monoclinic ZrO2 in P21/c, Cl on O's site next to Mg on Zr's site, charge +3, at a 3-fold site of O, C1 symmetry, atom: the defect's Cl, with 2 O, 1 Mg and 3 Zr as neighbours by r2SCAN meta-GGA → single-atom spring constant k_max along the stiffest direction with all other atoms clamped 28.2 eV/Å², on-site IFC (intermediate axis, other atoms fixed) 22.7 eV/Å², smallest eigenvalue of the on-site force-constant matrix with all other atoms held fixed 12.7 eV/Å²
SiH3OC(CH3)(CHC(CH3)(O)) on Mo(111) by r2SCAN+rVV10//rev-vdW-DF2 (remark: the same calculation in rev-vdW-DF2 missed its lab check; a lower, chelated state may have been missed) → adsorption energy, with more negative values meaning stronger binding -4.17 eV, formation energy (gas-phase reference states: CH4, H2O, SiH4, H2) 1.66 eV
amorphous Ta2O5 film surface with an areal OH density of 4.7/nm², reaction O-H* + MoOF4 → O-MoF4(OH)*, 1.27 nm² periodic slab, gas held at 10 Pa by transition-state theory on optB88-vdW//r2SCAN+rVV10 (remark: r2SCAN+rVV10 missed its lab check on sticking probabilities; a lower path may exist; a proton moves first, over the path's highest saddle; includes a surface proton's move; one patch of a glass that a learned potential made; other bonds change too; the product can fall back, so it assumes a further step that takes 1 s; the slab has a lower form) → log10(r_net / s⁻¹) per site at 150 °C, competing reactions neglected -1.2, log10(r_net / s⁻¹) per site at 250 °C, competing reactions neglected -0.9, log10(r_net / s⁻¹) per site at 350 °C, competing reactions neglected -1.6, log10(r_net / s⁻¹) per site at 450 °C, competing reactions neglected -3.2
In-Ga-Zn oxide (amorphous, 5:1:3 metal atomic ratio), Ga atom (bonded to 5 O; 3.51 Å from the defect) at an O vacancy holding one H (charge -1; as H on metal; the missing O was bonded to 1 Ga and 2 Zn; nearest metals In at 1.6 Å, In at 1.8 Å, Zn at 1.9 Å, Zn at 3.5 Å and In at 3.6 Å) by LAK on r2SCAN geometries (remark: such values missed their lab check; a learned potential made the glass; it may ionize in a larger cell; metals trap two of the electrons, and in HSE06 such forms are almost never as stable as charge +1) → C_Q(⁷¹Ga) -24.6 MHz
oxygen vacancy (V_O) close to the interface between amorphous SiO2 and amorphous InGaZnO4, 1.6 Å into the amorphous SiO2 from interface 1, total charge +1, reaction: H in the O vacancy → the vacancy + H on a nearby anion by r2SCAN + harmonic transition-state theory (remark: one path at one site in one model; may include a change elsewhere in the stack; only H's modes are counted; no tunnelling; not checked against measurements) → hydrogen-to-deuterium isotope effect on the forward reaction rate at 125 °C 1.8, hydrogen-to-deuterium isotope effect on the forward reaction rate at 400 °C 1.5, H/D KIE for the reverse step at 125 °C 3.9, H/D KIE for the reverse step at 400 °C 2.4
amorphous form of InGaZnO4, O atom (bonded to 1 In, 1 Ga and 2 Zn; 3.19 Å from the defect) at interstitial H (charge -1; as a hydroxyl; nearest metals In at 2.5 Å, Ga at 2.6 Å, Ga at 2.7 Å, In at 2.8 Å and Ga at 2.9 Å) by r2SCAN meta-GGA (remark: such values missed their lab check; a learned potential made the glass; metals trap two of the electrons, and in HSE06 such forms are almost never as stable as charge +1; the sign means little, as η is near 1) → nuclear quadrupole coupling constant C_Q of ¹⁷O 3.87 MHz, quadrupolar asymmetry 0.93
In-Ga-Zn oxide (amorphous, 3:2:1 metal atomic ratio), In atom (bonded to 5 O; 3.28 Å from the defect) at interstitial H (charge -1; as H on metal; nearest metals In at 1.9 Å, In at 1.9 Å, Zn at 2.7 Å, In at 3.2 Å and In at 3.3 Å) by LAK on r2SCAN geometries (remark: such values missed their lab check, which had only other elements; a learned potential made the glass; usually not the lowest form at this charge) → nuclear quadrupole interaction constant C_Q(¹¹⁵In) -99 MHz
In-Ga-Zn oxide (amorphous, 2:1:1 metal atomic ratio), In atom (neighbours O at 2.06, 2.09, 2.12 and 2.30 Å; H at 1.85 Å; nearest metal Ga at 3.11 Å; 1.85 Å from the defect) at an O vacancy holding two H (charge 0; as two H on metals; the missing O was bonded to 4 In; nearest metals In at 1.9 Å, In at 2.4 Å, In at 2.6 Å, In at 3.5 Å and In at 3.6 Å) by r2SCAN ΔSCF (remark: not checked against measurements; a learned potential made the glass; includes a lasting rearrangement of the glass) → In 3d XPS binding energy shift vs. the mean over In atoms in the defect-free film 0.11 eV
4H-SiC, tantalum substitutional on carbon (TaC), Wyckoff 2a site, 4-fold coordinated by Si, mean neighbour distance 1.89 Å by HSE06 hybrid DFT (remark: a further charge may be stable) → maximum stable charge state, q_max 3 e, lowest value of q among the stable charge states -1 e
the reaction Al(CH3CH(CH2)CH3)3* + Ta(CH3)3Cl2* → Al(CH3CH(CH2)CH3)3Cl* + Ta(CH3)3Cl* on Al-terminated Al3Ta(110) by RPBE//rev-vdW-DF2 (remark: an adsorbed state has a lower form, perhaps behind a barrier; a lower minimum lies just before the saddle) → reaction barrier referenced to the separately adsorbed reactants 0.46 eV
N1 Ta1 in Fm-3m, brittle cleavage parallel to the (100) crystallographic plane, separated between two adjacent mixed Ta–N layers, originally 2.20 Å apart by r2SCAN meta-GGA (remark: in r2SCAN the structure is unstable, or nearly so, even before it's strained; r2SCAN probably overstates the clean faces' magnetism) → normal traction Tn at rigid opening δ = 1.4 Å 5.04 GPa, normal traction Tn at rigid opening δ = 1.9 Å 5.00 GPa, normal traction Tn at rigid opening δ = 2.6 Å 4.52 GPa, normal traction Tn at rigid opening δ = 3.6 Å 2.22 GPa
Cu in Fm-3m, Al impurity on the (111) surface, surface: unreconstructed (557), step type: A, terrace width: 12.4 Å, step length per Al: 7.6 Å, site: step-attached adatom by GGA-PBEsol (remark: converged only to about 0.04 eV) → ΔΦ relative to the clean surface -0.03 eV